Simulation summary

indium monophosphide (InP) (F-43m, no. 216), In-site Cu in the core of the 90° In-core Shockley partial, Burgers vector 1/6⟨112⟩, line along ⟨110⟩, glide plane (111), core structure: glide set, with the double-period reconstruction, one defect per 16.7 Å of line / HSE06 on r²SCAN geometries (remark: the same calculation in r2SCAN missed its lab check in Si) / binding energy to the dislocation (positive = attractive) at a Fermi level 0.82 eV above the VBM: 1.53 eV / binding energy to the dislocation (positive = attractive) at a Fermi level 1.35 eV above the VBM: 0.40 eV